When trigonal TiSiC2 [P3m1] is calculated with GLLB-SC, the directionally averaged hole effective mass (harmonic mean) is 0.724 m0.

We ran DFT (PBEsol) on tetragonal Sr2ZrHfO6 [P4/mmm] (pressure: 8 GPa) (remark: doubtful) and found that its directionally averaged hole effective mass (harmonic mean) is 1.183 m0.

When trigonal Ba3MgNb2O9 [P-3m1] (pressure: 5 GPa) is calculated with DFT (PBEsol) (remark: doubtful), the directionally averaged hole effective mass (harmonic mean) is 1.202 m0.

When cubic KRbCd2F6 [Fm-3m] is calculated with DFT (PBE) (remark: doubtful), the directionally averaged hole effective mass (harmonic mean) is 0.967 m0.

When tetragonal ZnSnO2 [P4mm] is calculated with r2SCAN+rVV10 (remark: doubtful), the directionally averaged hole effective mass (harmonic mean) is 1.438 m0.

We ran optB88-vdW on trigonal MgZn3S2Se2 [P3m1] (uniaxial [1-100] strain of +3%, laterally clamped) and found that its directionally averaged hole effective mass (harmonic mean) is 0.438 m0.

We ran DFT (PBE) on hexagonal La4MgOS6 [P63mc] (+3% uniaxial deformation along [0001]) and found that its directionally averaged hole effective mass (harmonic mean) is 0.784 m0, its energy relative to the unstrained structure is 6.380 meV per atom and its tension-positive uniaxial stress is 3.039 GPa.

When MgB2H8 [P42nm] (-1% biaxial strain in the (100) plane) is calculated with DFT (r2SCAN) (remark: doubtful), the directionally averaged hole effective mass (harmonic mean) is 1.998 m0.

When monoclinic ordered Hf0.75Zr0.25S2 [P2/m] is calculated with DFT (PBE), the directionally averaged hole effective mass (harmonic mean) is 0.668 m0.

We ran GLLB-SC on trigonal ordered Sc0.5Al0.5N [P3m1] (uniaxial [11-20] strain of -3.6%, laterally clamped) and found that its directionally averaged hole effective mass (harmonic mean) is 7.165 m0.

We ran DFT-LDA on Mo4SSe7 [Pm] (+3% biaxial strain in the (001) plane) and found that its directionally averaged hole effective mass (harmonic mean) is 0.755 m0.

When trigonal LaYO3 [P3m1] (+4.5% equibiaxial strain in (10-10)) is calculated with DFT-LDA (remark: doubtful), the directionally averaged hole effective mass (harmonic mean) is 1.639 m0.

We ran DFT (PBE) on trigonal PbZn5S6 [P3m1] and found that its directionally averaged hole effective mass (harmonic mean) is 0.549 m0.

We ran DFT-LDA on monoclinic ordered Ta0.5Nb0.5N [C2] (-2.4% uniaxial deformation along [100]) and found that its directionally averaged hole effective mass (harmonic mean) is 0.766 m0.

When monoclinic Sc2GaN3 [C2/m] (-3% uniaxial deformation along [100]) is calculated with DFT (PBE), the directionally averaged hole effective mass (harmonic mean) is 0.530 m0, the energy relative to the unstrained structure is 11.53 meV per atom and the tension-positive uniaxial stress is -11.23 GPa.

We ran vdW-DF-cx on monoclinic Ga2AlPAs2 [Cm] and found that its directionally averaged hole effective mass (harmonic mean) is 0.182 m0.

We ran DFT (PBEsol) on cubic InF3 [Pm-3m] (remark: doubtful) and found that its directionally averaged hole effective mass (harmonic mean) is 3.066 m0.

When monoclinic In2GaAlS6 [Cm] is calculated with DFT (PBEsol) (remark: doubtful), the directionally averaged hole effective mass (harmonic mean) is 0.685 m0.

When W2MoO9 [Cmmm] (-1% uniaxial strain along [010]) is calculated with DFT (PBEsol) (remark: doubtful: the gap is so narrow that the bands may be inverted), the directionally averaged hole effective mass (harmonic mean) is 1.869 m0.

We ran RPBE on orthorhombic ordered MnS0.5Se0.5 [C222] (remark: doubtful) and found that its directionally averaged hole effective mass (harmonic mean) is 1.791 m0.

When orthorhombic ordered Mo0.75W0.25Te2 [Imm2] (-1% equibiaxial strain in (010)) is calculated with rev-vdW-DF2, the directionally averaged hole effective mass (harmonic mean) is 0.661 m0, the energy relative to the unstrained structure is 2.550 meV per atom and the average in-plane stress (tensile positive) is -1.569 GPa.

When monoclinic BaSrTi2O6 [Cm] (+3% (001) biaxial strain, out-of-plane dimension fixed) is calculated with DFT (PBE), the directionally averaged hole effective mass (harmonic mean) is 1.436 m0, the energy relative to the unstrained structure is 13.15 meV per atom and the average in-plane stress (tensile positive) is 5.159 GPa.

We ran PBE+D3 on rhombohedral In2Ga2AlP5 [R3m] (pressure: 1.5 GPa) and found that its directionally averaged hole effective mass (harmonic mean) is 0.216 m0.

When ZnCdW2O8 [P2] (+1.6% uniaxial strain along [100]) is calculated with DFT (r2SCAN) (remark: doubtful), the directionally averaged hole effective mass (harmonic mean) is 1.185 m0.